DFT results

* a-InGaZnO$_4$ (cooling rate 3 K/ps), H atom (neighbours Zn at 1.69 Å (which has 3 O), Zn at 1.87 Å (4 O), In at 2.18 Å (5 O); nearest O at 2.42 and 2.58 Å) at interstitial H (charge -1; as H on metal; nearest metals Zn at 1.7 Å, Zn at 1.9 Å, In at 2.2 Å, Ga at 2.7 Å and Ga at 3.1 Å): HSE06 on r2SCAN geometries (remark: such values missed their lab check, which had only other elements; a learned potential made the glass; usually not the lowest form at this charge; includes a lasting rearrangement of the glass) quadrupole coupling C_Q of ²H 0.042 MHz, field-gradient asymmetry η 0.77